DFT results

tetragonal CoZrAs [P-42m, tetragonal] by DFT (LDA) -> density of states within about 0.4 eV of the Fermi level 0.554 states/eV per atom